LDA predicts that ordered Hf0.5Zr0.5S0.75Se1.25 in P3m1, No. 156 (remark: doubtful: the gap is so narrow that the bands may be inverted) has an electron band mass of 0.46 m_e.
r²SCAN+rVV10 predicts that Pb3Zn2S5 in R3m has an electron band mass of 0.45 m_e.
r²SCAN gives In2AlAs3 in C2221 an electron band mass of 0.06 m_e.
r²SCAN predicts that ordered Ba1.5Sr0.5AuO2Br in Cm, No. 8 (remark: doubtful) has an electron band mass of 0.67 m_e.
r²SCAN predicts that ordered Mg0.5Hg0.5SiP2 in I-4, No. 82 has an electron band mass of 0.27 m_e.
r²SCAN predicts that the cesium potassium palladium iodide CsKPdI4 in Pmmm, No. 47 has an electron band mass of 0.75 m_e.
HSE gives the sodium lithium indium oxide Na3Li2InO4 in C2, No. 5 an electron band mass of 0.44 m_e.
TASK gives the magnesium gallium tin nitride MgGa2SnN4 in Pmm2, No. 25 an electron band mass of 0.19 m_e.
LDA gives Bi2ScAlO6 in R3 an electron band mass of 0.52 m_e.
TM gives Sr2Ba4Te3S3 in Cm, No. 8 (remark: doubtful) an electron band mass of 0.45 m_e.
LDA gives K6O2Te in P-31m an electron band mass of 0.33 m_e.
r²SCAN+D3(BJ)-ATM predicts that the indium gallium aluminum arsenide In3Ga2AlAs6 in C222, No. 21 has an electron band mass of 0.05 m_e.
r²SCAN predicts that the lithium barium scandium arsenide LiBaScAs2 in I-4m2, No. 119 has an electron band mass of 0.44 m_e.
GGA-PBEsol predicts that the strontium aluminum oxide Sr2Al2O5 in C2/m, No. 12 has an electron band mass of 0.37 m_e.
GGA-PBEsol predicts that the sodium lithium magnesium telluride NaLiMgTe2 in P3m1, No. 156 has an electron band mass of 0.18 m_e.
r²SCAN predicts that Cd2Mg4Te3S3 in P1, No. 1 has an electron band mass of 0.22 m_e.